Crystal  Space group  System  Method  Remark  Result
B- and P-doped silica glass with B:P:Si = 3:2:14 (simulated as Si₂₈B₆P₄O₇₅)  -  reaction P-O + HBr → P-Br + H-O of one molecule with one P-O bond, scission of one typical 1.58 Å bond, first shell of attacked P: 4 O, of departing O: 1 B + 1 P, O-centered angle involving this bond 140°  r2SCAN+rVV10  this method missed its lab check on reaction energies; the glass is a bond-switching model; other bonds change too  reaction energy (from the free gas and the empty glass, negative if favourable) 0.52 eV
a 2-atom Al cluster on TiN(111), with a full layer of F in the places of the next N  -  lowest form found, unreacted with the surface  DFT-PBEsol  the same calculation in r2SCAN+rVV10 missed its lab check; the intact adatom is only metastable; rests on an intact structure that is metastable against reacting with the surface; an idealized termination  binding energy per atom against isolated adatoms (positive if bound) -0.04 eV; energy to detach one atom as an isolated adatom -0.08 eV
aqueous conversion of [Fe(CN)3(H2O)3]⁻ (octahedral, quintet, ligand bound by 3 C) to [Fe(CN)3(H2O)3]⁻ (octahedral, singlet, ligand bound by 3 C)  -  ligand, in any protonation state: cyanide  ωB97M-V/SMD//B3LYP-D4 with 12 explicit outer waters and a learned potential's vibrations  not checked against measurements; unsure by about 10 kJ/mol; a species may have a lower form  standard Gibbs energy change at 25 °C 23.0 kJ/mol
(10-14) surface of NiCl₂ with one extra NiCl₂ unit  -  reaction Ni(C2H5)* + Cl* + C2H6(g) → Ni(C2H5)2* + HCl(g) at the added Ni atom (originally bonded to 4 Cl), surface area of 1.44 nm² per cell  RPBE//r2SCAN+rVV10  not checked against measurements  reaction energy of the ligand's uptake 1.61 eV
CH₃C(O)CHCCH₂* → CH₃CCHCCH₂* + O* on η2-CuAl(001) (Al/Cu-terminated, axis convention b < c < a)  -  -  optB88-vdW//rev-vdW-DF2  not checked against measurements  reaction energy (each species adsorbed separately) -0.52 eV
bulk FeCl₂ crystal  C2/m  etch reaction FeCl2(s) + 2 CH3CN(g) → FeCl2(CH3CN)2(g)  HSE06-D3(BJ)//r2SCAN+rVV10  only r2SCAN+rVV10 has a lab check's verdict  overall reaction energy per atom removed 0.57 eV
cation–anion codoped Pca2₁ Hf₀.₅Zr₀.₅O₂ (Y on 6.25% of cation sites, Cl on 3.12% of anion sites)  -  cell and ions relaxed to zero stress, single Hf₁₅Zr₁₅Y₂O₆₂Cl₂ SQS cell, single-domain state, 1 along the long axis, 3 along P measured from the fluorite phase  DFT-PBEsol  not checked against measurements  piezoelectric constant d33 -2.8 pm/V; piezoelectric constant d31 -2.5 pm/V; piezoelectric constant d32 -2.8 pm/V; piezoelectric constant d15 -2.8 pm/V; piezoelectric constant d24 7.7 pm/V; piezoelectric constant d33,f of a clamped film (along c) -4.54 pm/V
α-quartz GeO2  P3121  S on O's site, charge +1, spin 1/2, about C1 symmetry, nucleus: O with 2 Ge at 1.74 to 1.75 Å, 2.94 Å from the atom with the most spin  PBEsol on HSE06 geometries  a lower, rearranged state exists  isotropic ¹⁷O hyperfine coupling a -0.80 MHz; axial ¹⁷O hyperfine coupling b (A∥ = a + 2b) -5.65 MHz; quadrupole coupling eQVzz/h of ¹⁷O -7.24 MHz; net spin on the atom (in its Voronoi cell) 0.034 electrons
interstitial O in amorphous InGaZnO4  -  at a site where it rests at charge 0 as a peroxide ion, with O bonded to Ga at 2.04 Å, Zn at 2.16 Å, In at 2.27 Å, and O bonded to Ga at 2.06 Å, Ga at 2.15 Å, In at 2.42 Å  HSE06 (relaxed in HSE06)  a learned potential made the glass; not checked against measurements, and a related check on crystals missed; one site in one model; includes a lasting rearrangement of the glass  transition level above valence band (0/-2) 1.62 eV
the reaction N2H4* → NH2NH* + H* on Ru(0001) precovered with 3.1 Me-amd per nm²  -  1.59 nm² cell, Me-amd: N,N'-dimethylacetamidinate  r2SCAN+rVV10//rev-vdW-DF2  not checked against measurements  reaction energy (each species adsorbed separately) -0.91 eV
ZB indium phosphide  -  nearest-neighbor P_In–N_P pair, charge +1, spin 1/2, about C3v symmetry, nucleus: P with 4 In at 2.55 to 2.56 Å, 3.71 Å from the atom with the most spin, mean of 3 alike  DD-PBE0 on HSE06 geometries  this charge is never the stable one; the isotropic part lacks core polarization  isotropic ³¹P hyperfine coupling a 6.53 MHz; axial ³¹P hyperfine coupling b (A∥ = a + 2b) 10.4 MHz
Si₃Ge:Pb (P-4m2, [Pb] = 7.5×10²⁰ cm⁻³, 2.08% of Si sites)  -  ordered (non-random) alloy, ordered array of neutral dopants, site adjacent to 2 Si and 2 Ge atoms, undoped-host r2SCAN cell, site point group C2v, SOC off  HSE06 on r2SCAN geometries  this method missed its lab check; another form is close in energy, and other methods may prefer it  calculated change in the band gap on doping (between the host-like band edges) -0.049 eV